DFT results

GGA-PBEsol predicts that a (101) slab of Rh3Si (I4/mcm) (slab thickness = 8.6 Å) has a surface energy of 2.28 J m-2.